{"compound": "Pd₁₂SnSb₃", "space_group": "No. 123", "method": "DFT (r2SCAN)", "mean atoms-in-molecules (AIM) basin volume for Pd [Å3]": 16.0, "mean atoms-in-molecules (AIM) basin volume for Sn [Å3]": 15.7, "mean atoms-in-molecules (AIM) basin volume for Sb [Å3]": 17.3}
{"compound": "AcCo4O8", "space_group": "C2/m", "method": "r2SCAN+U", "crystal density [g/cc]": 6.11, "E_form (SOC) [eV atom⁻¹]": -1.649}
{"compound": "TiAu₈Al₂", "space_group": "No. 12", "method": "DFT (r2SCAN)", "N(E_F) [per eV per atom]": 0.32}
{"compound": "Ba₃Y₂O₅Br₂", "space_group": "No. 139", "method": "DFT (r2SCAN)", "electron DOS mass m_de [m0]": 0.65, "conduction band effective density of states N_c at 300 K [per cm³]": 1.3e+19, "energy separation to the next conduction band [eV]": 0.24, "m_h [m0]": 1.7, "density of states effective mass of holes [m0]": 4.1, "hole effective density of states (Nv) at 300 K [per cm³]": 2.1e+20}